Computed values

Sn3Si3CGe5 [Cm, no. 8], As-on-Ge substitution (site 1 of 5), substitution level 1/15
functional: DFT (LDA)
density of states within about 0.4 eV of the Fermi level: 0.150 states/eV per atom

ZnLa2Si [P21/m, no. 11]
functional: HISS
density of states within about 0.4 eV of the Fermi level: 0.682 states/eV per atom

SnAg3 [P63/mmc, no. 194]
functional: r2SCAN+rVV10
density of states within about 0.4 eV of the Fermi level: 0.250 states/eV per atom

Bi5Ba8Se [I-4, no. 82]
functional: DFT (LDA)
density of states within about 0.4 eV of the Fermi level: 0.696 states/eV per atom